HSE06 predicts that Ag2Hg2P2Se5S3 (space group P1) (remark: doubtful: it includes the strain energy of another functional's geometry) has an excess enthalpy over a mechanical mixture of Pc AgHgPS4 and Pc AgHgPSe4 of 3.201 meV per atom.